Simulation summary

## cubic Sr3CaO4 (space group No. 221)
PET-OMAD-S (machine-learned potential) results
polycrystalline transverse sound velocity: 3.595 km s⁻¹
θ_D^el: 469.9 K

## fcc La (space group No. 225), -1% isotropic strain within the (001) plane
PBEsol results
ρλ figure of merit for basal-plane transport: 6.773 10⁻¹⁶ Ω m²
(ρλ)_c: 6.821 10⁻¹⁶ Ω m²
strain-induced change in total energy: 1.103 meV per atom
average in-plane stress (tensile positive): -0.626 GPa